Calculated properties

Formula	Space group	System	Theory	Remark	Result
clean Ge(001)-2×1	-	reaction SiH4(g) → SiH3* + H* (dissociative adsorption; SiH3 goes to the Ge atom and H to the B atom) at the two atoms of one dimer (bare Ge and bare B), 2.56 nm² cell	HSE06-D3(BJ)//r²SCAN+rVV10	r2SCAN+rVV10 missed its lab check on barriers; a higher saddle may lie on the way; the saddle covers only a later part of the step	Ea (relative to the path's starting point) 0.07 eV; ΔETS with reactants at infinite separation as reference -0.67 eV
gaseous RhCp2	-	name: bis(cyclopentadienyl)rhodium	G0W0@ωB97X-D3(BJ)//ωB97X-D3(BJ)	not checked against measurements	electron binding energy of occupied level 7, numbered downward from the highest with degenerate levels taken together 9.7 eV; electron binding energy of occupied level 8, numbered downward from the highest with degenerate levels taken together 10.3 eV; electron binding energy of occupied level 9, numbered downward from the highest with degenerate levels taken together 10.7 eV; electron binding energy of occupied level 10, numbered downward from the highest with degenerate levels taken together 12.3 eV; electron binding energy of occupied level 11, numbered downward from the highest with degenerate levels taken together 12.7 eV; electron binding energy of occupied level 12, numbered downward from the highest with degenerate levels taken together 13.0 eV
IrO2 (iridium oxide)	No. 136	Ar bound to the O vacancy, Ar next to 3 Ir and 6 O, including the vacancy's formation, Ar taken from Ar gas, removed O referred to the pure element	r²SCAN+rVV10 on rescaled r²SCAN geometries	not checked against measurements	E_sol (no ZPE) 8.44 eV; energy of solution corrected for zero-point vibrations using r2SCAN frequencies 8.49 eV
amorphous In-Ga-Zn oxide (In:Ga:Zn = 3:1:2)	-	O atom (bonded to 1 In, 1 Ga and 1 Zn; 3.14 Å from the defect) at interstitial H (charge -1; as H on metal; nearest metals Zn at 1.6 Å, Zn at 1.8 Å, Zn at 3.0 Å, Zn at 3.6 Å and Ga at 3.7 Å)	HSE06 on r²SCAN geometries	such values missed their lab check; a learned potential made the glass; usually not the lowest form at this charge; includes a lasting rearrangement of the glass	¹⁷O quadrupolar coupling constant C_Q 5.51 MHz
polar Pca2_1 Hf0.5Zr0.5O2(001) slab between the (110) faces of two molybdenum electrodes shorted together	-	8 cation planes thick, ordered alloy, bcc Mo strained to fit the film, abrupt single-domain model, polarization counted from cubic fluorite, with Nb in place of the metal of the electrode's first plane at its top interface, polarized toward the top interface, at the interface that the polarization points away from	r²SCAN+rVV10	not checked against measurements	areal density of Zr(film)–Mo(electrode) contacts 13.9 per nm²; smallest interatomic separation between film-side Zr and electrode-side Mo 2.95 angstrom; average Zr(film)–Mo(electrode) contact distance 3.39 angstrom
amorphous Ga-Zn oxide (Ga:Zn = 1:5)	-	O atom (neighbours Zn at 1.90 Å (which has 4 O), Zn at 1.92 Å (5 O), Zn at 1.96 Å (4 O); 2.74 Å from the defect) at an O vacancy holding two H (charge 0; as two H on metals; the missing O was bonded to 1 Ga and 3 Zn; nearest metals Ga at 1.6 Å, Zn at 2.1 Å, Zn at 2.2 Å, Zn at 3.0 Å and Zn at 3.5 Å)	HSE06 on r²SCAN geometries	such values missed their lab check; a learned potential made the glass; includes a lasting rearrangement of the glass	¹⁷O quadrupolar coupling constant C_Q -4.21 MHz; asymmetry parameter of the nuclear quadrupole interaction 0.64
(101) face of alpha-cristobalite SiO2 carrying 4.9 hydroxyls per square nanometre as single silanols	-	C atom (in C10H10O3Sc; bonded to H, O and 2 C; one of 2 alike) of the adsorbed product of the step O-Sc(C5H5)2* + O3 → O-Sc(C5H5)(C5H5O3)* (earlier: ScCp3 binds at O-H and loses Cp as CpH), coverage 0.61 per nm²	PBEsol ΔSCF on r²SCAN+rVV10 geometries	its lab check passed, but had no case like this; the product may have lower forms	EB(C 1s) (adsorbate-free surface E_vac = 0, calibrated to one experimental line) 291.68 eV
amorphous In-Zn oxide (In:Zn = 1:3)	-	O atom (neighbours Zn at 1.84 Å (which has 3 O), Zn at 1.94 Å (4 O), Zn at 1.96 Å (4 O), Zn at 2.24 Å (4 O); 3.4 Å from the defect) at an O vacancy holding one H (charge +1; as H on metal; the missing O was bonded to 4 Zn; nearest metals Zn at 1.9 Å, Zn at 2.0 Å, Zn at 2.1 Å, Zn at 2.7 Å and Zn at 3.4 Å)	HSE06 ΔSCF on r²SCAN geometries	not checked against measurements; a learned potential made the glass; without the cell's charged background, about 0.2 eV higher per unit of positive charge	O 1s chemical shift in binding energy, referenced to the average of all O sites in the defect-free film 0.38 eV